DFT results

Compound & Symmetry & Case & Functional & Remark & Result \\
\hline
a-HfO2 (6.7 OH/nm²) & - & 1,3-dimethylimidazol-2-ylidene adsorbed, simulation cell cross-section 1.19 nm² & transition-state theory on HSE06-D3(BJ)//r²SCAN+rVV10 & not checked against measurements; one patch of a glass that a learned potential made & kB T² d ln k_des/dT for molecular desorption at 250 °C 1.68 eV; log10 of the rate coefficient for molecular desorption in s⁻¹ at 150 °C -2.2; log10 of the rate coefficient for molecular desorption in s⁻¹ at 250 °C 1.6; log10 of the rate coefficient for molecular desorption in s⁻¹ at 350 °C 4.2; log10 of the rate coefficient for molecular desorption in s⁻¹ at 450 °C 6.0 \\
β-Si3N4 & P63/m, #176 & RTA, 300 K & PBEsol (partly with r²SCAN force constants) + Boltzmann transport (3- and 4-phonon and isotope scattering) & this method makes the pure crystal's conductivity far too high & frequency up to which the spectral thermal conductivity integrates to 10% of κ_lat 1.9 THz; frequency up to which the spectral thermal conductivity integrates to 50% of κ_lat 5.0 THz; frequency up to which the spectral thermal conductivity integrates to 90% of κ_lat 11 THz \\
Co at the Σ5 (001) twist grain boundary in fcc Cu & - & solute coverage of one atom per 0.64 nm² & RPBE & only its sign in r2SCAN was checked against measurements & Rice-Wang strengthening energy per solute atom (positive = strengthening, negative = embrittling), solute left at its as-cleaved site 0.22 eV \\
amorphous indium-zinc oxide (2:1 In:Zn) & - & In atom (neighbours O at 2.08, 2.08, 2.12, 2.14 and 2.18 Å; nearest metal Zn at 3.09 Å; 4.63 Å from the defect) at an O vacancy (charge +1; the missing O was bonded to 3 In; nearest metals In at 2.0 Å, In at 2.1 Å, In at 2.9 Å, In at 3.2 Å and In at 3.7 Å) & HSE06 on r²SCAN geometries & not checked against measurements; a learned potential made the glass; it may ionize in a larger cell; this method's Ga and In couplings were 30 to 70% too small in two measured radicals; the isotropic part lacks core polarization; this form is never the stable one in HSE06 & Fermi contact term for ¹¹⁵In 110 MHz; ¹¹⁵In hyperfine interaction along the principal axis of weakest coupling 108 MHz; principal value of A(¹¹⁵In) with the second-largest magnitude 108 MHz; largest-magnitude eigenvalue of the In-115 hyperfine matrix 113 MHz \\
bare W(110) & - & tetrakis(tert-butoxo)hafnium adsorbed on a full inhibitor layer of trimethoxy(propyl)silane (bound by Si(nPr)(OMe)3 → SiC5H13O2* + CH2O* + ½ H2; 2.0 per nm²), 1.48 nm² cell & r²SCAN+rVV10 & not checked against measurements & molecular ΔE_ads (negative for binding) -1.07 eV \\
the gas-phase reaction TaI3 → TaI2 + I & - & - & ωB97M(2)//PBE0-D3(BJ) & a ground state's spin is unsure & BDE_298 321.1 kJ mol⁻¹ \\
decomposition of adsorbed SiClN(C(CH3)(NCH(CH3)2))(CH(CH3)2) to adsorbed N,N'-diisopropylacetamidinate and adsorbed SiCl on the Ni termination of δ-Ni2Si(100) (indexed with b < a < c) & - & iPr-amd: N,N'-diisopropylacetamidinate & harmonic transition-state theory on rev-vdW-DF2 & this method missed its lab check on barriers & log10(kf/s⁻¹) at 200 °C 5.5; log10(kf/s⁻¹) at 300 °C 6.7; log10(kf/s⁻¹) at 400 °C 7.6; log10 of the reverse rate constant in s⁻¹ at 300 °C, per site at unit coverages 7.6 \\
amorphous mixed oxide of indium, gallium and zinc in the atomic proportions 1:3:2 & - & O atom (neighbours Ga at 1.81 Å (which has 4 O), In at 2.11 Å (5 O), In at 2.24 Å (6 O)), defect-free quenched configuration #4, spectral broadening 1 eV, measured ZnO peak used as the energy calibration standard & LAK with a full core hole on r²SCAN geometries & such values missed their lab check; a learned potential made the glass & O K-edge onset energy (σ = 0.25 Mb) 531.28 eV; centre of gravity of the oxygen K-edge X-ray absorption spectrum over 528–548 eV 538.17 eV; position of the 1st of 4 absorption peaks at the O K edge 533.6 eV; energy position of oxygen K-edge XANES peak 2 of 4 536.8 eV; energy of the 3rd of 4 absorption maxima at the oxygen K edge 539.3 eV; energy position of peak 4 of 4 in the O K-edge X-ray absorption near-edge structure 543.5 eV \\
a Ga vacancy near the interface of Al2O3 on GaN(0001) & - & 0.8 Å into the GaN from interface 1, the Ga face, (0001), of GaN against Al2O3, at a site bonded to 3 N + 1 O & HSE & one site in one model & net spin moment, q = -3 0.00 μB; closest N–N distance across the vacancy at charge -3 3.46 Å \\
amorphous mixed oxide of indium, gallium and zinc in the atomic proportions 3:1:2 & - & Ga atom (bonded to 4 O; 3.80 Å from the defect) at interstitial H (charge +1; as a hydroxyl; nearest metals Zn at 2.2 Å, Ga at 2.5 Å, Ga at 2.8 Å, Zn at 2.8 Å and In at 3.0 Å) & HSE06 on r²SCAN geometries & such values missed their lab check; a learned potential made the glass & ⁷¹Ga QCC (C_Q) 12.7 MHz \\
clean a-InGaZnO4 & - & etch step CH3F(g) → CH3 (on 1 O) + F (on 1 In and 1 Zn) (CH3F breaking its C-F bond), 1.16 nm^2 surface supercell & HSE06-D3(BJ)//r²SCAN+rVV10 & not checked against measurements; one patch of a glass that a learned potential made & intrinsic activation energy (relative to the adsorbed reactant) 2.00 eV; transition-state energy vs. reactants at infinite separation 1.26 eV; activation energy of the reverse reaction 1.66 eV \\
a-SiO2 (4.1 OH/nm²) & - & reaction [C2F3O2]* + Ru(EtCp)2 → EtCp* + [C2F3O2]Ru(EtCp) (Ru(EtCp)2 = bis(ethylcyclopentadienyl)ruthenium) at a full inhibitor layer of CF3COOH (bound by CF3COOH + OH* → C2O2F3* + H2O; 3.4 per nm²), less one molecule per cell,, 1.45 nm² surface unit cell, gas-phase pressure of 10 Pa & transition-state theory on rev-vdW-DF2//r²SCAN+rVV10 & not checked against measurements; a higher saddle may lie on the way; from a constrained structure, not a true saddle; one patch of a glass that a learned potential made; the slab has a lower form; with estimated vibrations & log10 of the first-order rate constant for reaction of the adsorbed species, in s⁻¹, at 250 °C -13.6 \\
O vacancy decorated with 2 F near the interface of amorphous SiO2 on amorphous InGaZnO4 (model no. 2) & - & in the amorphous SiO2, 5.7 Å away from interface 2 & HSE & one site in one model; not checked against measurements & binding energy (positive if bound) relative to 2 separate atoms of interstitial F 5.4 Å into the amorphous SiO2, Fermi level at the VBM of amorphous InGaZnO4 3.86 eV; F binding energy, positive when bound, referenced to 2 separate F_i 5.4 Å into a-SiO2, EF at mid-gap of a-InGaZnO4 6.48 eV; E_bind (>0 if bound) with respect to 2 separate F_i at 5.4 Å inside a-SiO2, EF at the a-InGaZnO4 conduction-band minimum 7.79 eV \\
the gas-phase reaction InF2Cl → InF2 + Cl & - & - & PBE0-D3(BJ) & not checked against measurements & BDE_298 345.7 kJ mol⁻¹; ΔS of reaction at T = 298 K and p = 1 bar 128 J/(mol K) \\
the gas-phase dissociative electron attachment e⁻ + MgHEt → MgH + C2H5⁻ & - & - & B2GP-PLYP-D3(BJ)//ωB97X-D3(BJ) & not checked against measurements & thermochemical threshold Eth(0 K) 2.68 eV \\
Al(CH3)I2* dissociation into AlI2* and CH3* on Mo(321) & - & - & RPBE//rev-vdW-DF2 & only an estimate, as no saddle converged; a reactant or product has no intact minimum & apparent activation barrier, referenced to the gas-phase reactant -1.54 eV \\